Computed values

BaCa₂CuLa in P4/mmm
functional: r2SCAN
bulk elastic modulus: 23 GPa

BaPd₄Pt in Cmmm
functional: r2SCAN
bulk elastic modulus: 121 GPa

SrGaGe in P63/mmc
functional: r2SCAN
bulk elastic modulus: 51 GPa

BRuW in Pnma
functional: r2SCAN
bulk elastic modulus: 332 GPa

PdSc₄Zn₃ in P4/mmm
functional: r2SCAN
bulk elastic modulus: 90 GPa

B₂Co₂La in I4/mmm
functional: r2SCAN
bulk elastic modulus: 144 GPa

FMnP in P-1
functional: r2SCAN
bulk elastic modulus: 59 GPa

Pd₅Te₆ in C2/m
functional: r2SCAN
bulk elastic modulus: 60 GPa